ordered Ba0.8Ca0.2SnO3 (P4/mmm, tetragonal) | rigid-ion Morse (force field) | B_0: 155 GPa
wurtzite InSb (P63mc) | PBE | B_0: 37 GPa [experimental value: InSb (zincblende, F-43m): bulk modulus 48.3 GPa]